Simulation summary

crystal  space group  functional  remark  result
monoclinic In2GaBi3  Cm, monoclinic  HSE  without LO-TO splitting  highest zone-center phonon 118 cm-1
monoclinic Ag2HgSiS3Se  Cm, monoclinic  GGA-PBEsol  -  bulk modulus 59 GPa
orthorhombic ScIn3O6  Pmn2_1, orthorhombic  vdW-DF2  -  formation energy -2.08 eV/atom
orthorhombic AgInSTe  I2_12_12_1, orthorhombic  MACE-MPA-0+D3(BJ) (machine-learned potential)  -  formation energy -0.32 eV/atom